Simulation summary

formula, system, method, remark, result
bare GaAs(110), "surface As atom (bonded to 3 Ga, and to Ga of the adsorbate; 0.2 Å below the adsorbate-free surface's top heavy atom) beside intact adsorbed GaEt3, coverage 0.74 per nm²", r²SCAN ΔSCF on r²SCAN+rVV10 geometries, "its lab check passed, but had no case like this; at best metastable, as a reacted form is lower", EB(As 3d5/2) − EB(substrate As 3d5/2) 0.02 eV; As 3d5/2 initial-state shift vs. the substrate line -0.12 eV; final-state contribution to the As 3d5/2 core-level shift relative to the substrate peak 0.14 eV
bare In0.5Ga0.5As(110), "surface As atom (bonded to 2 Ga and In, and to F of the adsorbate; 0.6 Å below the adsorbate-free surface's top heavy atom) beside reacted XeF2 (split into Xe (with no bond to the surface), F (on Ga) and F (on As)), coverage 0.69 per nm²", PBEsol ΔSCF on r²SCAN+rVV10 geometries, "its lab check passed, but had no case like this; the alloy is an ordered stand-in; other products may be lower", EB(As 3d5/2) − EB(substrate As 3d5/2) 1.26 eV